Calculated properties

Within r2SCAN, a neutral sulfur-site vacancy (V(S)) (site 2 of 2) in rhombohedral CsScS2 (space group R3m) (28-atom cell, chemical potentials of the pure elements) is found to have a formation energy of 4.73 eV.
Within vdW-DF3-opt1, a neutral C interstitial in Zr3Ta4C7 (space group P1) (42-atom cell, from the pure elements) (remark: doubtful: it includes the strain energy of another functional's geometry) is found to have a formation energy of 3.72 eV.
Within r2SCAN+SOC, a neutral carbon-on-arsenic antisite defect (C(As)) in hexagonal Hf4InC2As (space group P-6m2) (32-atom cell, chemical potentials of the pure elements) (remark: doubtful: it includes the strain energy of another functional's geometry) is found to have a formation energy of 2.80 eV.
A neutral aluminum-on-scandium antisite defect (Al(Sc)) in tetragonal ScTiAl6 (space group P4/mmm) (32-atom cell, chemical potentials of the pure elements) was studied in TM (remark: doubtful: it includes the strain energy of another functional's geometry), where its formation energy equals 2.51 eV.
Within PBEsol, a neutral aluminum-site vacancy (V(Al)) in tetragonal YAlGe (space group I4/mmm) (30-atom cell, chemical potentials of the pure elements) is found to have a formation energy of 0.51 eV.
A neutral silver-site vacancy (V(Ag)) in orthorhombic AgCrTiS4 (space group I212121) (28-atom cell, chemical potentials of the pure elements) was studied in LDA (remark: doubtful: it includes the strain energy of another functional's geometry), where its formation energy equals 0.82 eV.
Within SevenNet-0 (machine-learned potential), a neutral germanium-on-calcium antisite defect (Ge(Ca)) in tetragonal Ca2Pd4Ge3Si (space group P-4m2) (30-atom cell, chemical potentials of the pure elements) is found to have a formation energy of 2.46 eV.
A neutral cadmium-on-zinc antisite defect (Cd(Zn)) (next to 4 Se) in trigonal Cd4Zn2Se5Te (space group P3m1) (36-atom cell, chemical potentials of the pure elements) was studied in rev-vdW-DF2 (remark: doubtful: it includes the strain energy of another functional's geometry), where its formation energy equals 0.05 eV.
A neutral rhodium-site vacancy (V(Rh)) (site 3 of 3) in tetragonal Ca2Rh4Sn3Sb (space group P-4m2) (30-atom cell, chemical potentials of the pure elements) was studied in PET-OMat-S (machine-learned potential), where its formation energy equals 0.98 eV.
Within LDA, a neutral hydrogen-site vacancy (v(H)) in rhombohedral VTe2H (space group R3m) (28-atom cell, chemical potentials of the pure elements) (remark: doubtful: it includes the strain energy of another functional's geometry) is found to have a formation energy of 0.40 eV.
A neutral Ag vacancy (site 1 of 2) in CsRbAg2HfSe4 (space group P2) (36-atom cell, from the pure elements) was studied in PBEsol, where its formation energy equals 1.29 eV.
Within optB88-vdW, a neutral calcium-site vacancy (V(Ca)) in trigonal Ca2Pd9Sb4 (space group P-3m1) (45-atom cell, chemical potentials of the pure elements) (remark: doubtful: it includes the strain energy of another functional's geometry) is found to have a formation energy of 2.12 eV.